Simulation summary

Ta2V3C4 in C2/m, (001) surface
functional: DFT-r2SCAN
E_vac − EF: 3.59 eV

WFe2 (11-23) in P63/mmc, #194
functional: DFT-r2SCAN
γ_surf: 3.02 J/m2

Ti4ZnGa5 in P4/m, #83
functional: DFT-r2SCAN
theoretical density: 6.56 g/cm^3
formation energy ΔEcp relative to the most competing phases: 12 meV/atom
E_coh per atom: 3.92 eV per atom
D(EF): 0.48 per eV per atom

kesterite Cu2BeSnS4
functional: DFT-r2SCAN
total magnetic moment per atom: 0.00 Bohr magnetons per atom

TiMo3Mn2B4 in Amm2, #38
functional: PBEsol+DMFT at 600 K with a fixed double counting, paramagnetic
gap in the paramagnetic DMFT spectral function: 0.0 eV
highest DMFT-calculated instantaneous local moment along the quantization axis: 2.48 μB
maximum persistent local magnetic moment along one axis in the paramagnetic state (DMFT): 1.70 μB

BaMg2O3 in Immm
functional: DFT-r2SCAN
theoretical density: 4.90 g/cm^3
formation energy ΔEcp relative to the most competing phases: 46 meV/atom
E_coh per atom: 5.19 eV per atom

ScV2O4 in I41/amd, #141
functional: r²SCAN+U
maximum on-site magnetic moment: 1.85 μB
μ0M: 0.00 T
spin polarization ratio at the Fermi energy (absolute value): 0.00 %
E(lowest non-FM order) − E(FM): -87 meV per magnetic atom

Ba2CdRuO6 in Fm-3m
functional: PBEsol+DMFT at 600 K
magnetic-ion share of the DMFT DOS at the gap edge where that share is smaller (0 if gapless or if a wide band sets the gap): 0.00 %

Sr5Bi2Se2S6 in P-3m1, #164
functional: HSE06, with r²SCAN's spin-orbit correction
calculated bandgap of the PV cell absorber: 0.80 eV

FeAl3Si2 in Pbcn
functional: DFT-r2SCAN
atomic volume: 14.2 Å³ per atom

ordered MgTe0.8S0.2 in Immm, #71
functional: DFT-r2SCAN
atomic volume: 24.6 Å³ per atom

tetragonal Pt2Si
functional: DFT-r2SCAN
rigidity modulus: 75 GPa
modulus of elasticity: 203 GPa